* amorphous Al2O3 with 7.2 OH per nm², reaction HfCp(OMe)3 → Hf(C5H5)(OMe)2* + OMe* (HfCp(OMe)3 = (cyclopentadienyl)trimethoxohafnium), 1.11 nm² cell: r2SCAN+rVV10 (remark: crowded by its periodic images; one patch of a glass that a learned potential made; the slab has a lower form) QTAIM charge of the reacting Al atom at the transition state 2.60 e, QTAIM charge of the reacting Hf atom at the transition state 2.58 e